Computed values

At the PW91 level, vanadium dioxide(R) shows a net magnetic moment μ of 0.33 μ_B/atom. At the PBEsol level, thiospinel CuV$_{2}$S$_{4}$ shows a net magnetic moment μ of 0.40 μ_B/atom. According to r2SCAN, RuCo (#221) has a net magnetic moment μ of 2.07 μ_B/atom. At the r2SCAN level, Fe$_{3}$Co$_{2}$Cu$_{7}$ (#115) shows a net magnetic moment μ of 1.05 μ_B/atom.